Simulation summary

Calculations on CoErC [P4$_{2}$/mmc] (under uniaxial strain of -1.6% in the [100] direction) with r2SCAN meta-GGA (remark: doubtful: the cells may be in different spin or electronic states, so their differences needn't come from the stated change) yield a magnetization M of 1.3 μB per atom.